Compound  Symmetry  Case  Theory  Result
two-layer ZnSeO3(H2O) slab  -  -  r²SCAN+rVV10  work of separation 0.250 J m⁻²; ks 30.8 GPa/nm; vertical gap between the layers' outermost atomic centres 2.53 Å
Fm-3m BaS (100) on top of I41/a CaWO4 (001)  -  -  r²SCAN+rVV10  work of separation 0.405 J m⁻²; shortest interatomic distance across the interface 2.79 Å; interfacial dipole energy -0.318 eV
Pm-3m SrTiO3 (110) on top of P-43m Cu3NbSe4 (110), fit 2  -  -  r²SCAN+rVV10  work of separation 0.819 J m⁻²; shortest interatomic distance across the interface 1.91 Å; interfacial dipole energy -0.332 eV
Y2MgNi16  R3m  (01-15) surface  DFT (r2SCAN)  surface formation energy 2.13 J m⁻²